rev-vdW-DF2 predicts that the reaction Ti(HN(CH3)2)N* → TiN* + HN(CH3)2* on N/Ti-terminated TiN(100) has a Ti–N distance in the transition state, breaking bond of 2.67 Å, a modulus of the imaginary harmonic frequency of the transition structure on a rigid slab of 158 1/cm, a q_ads(TS), net Bader charge of -0.11 e and a zero-point energy correction to the forward activation energy of -0.02 eV.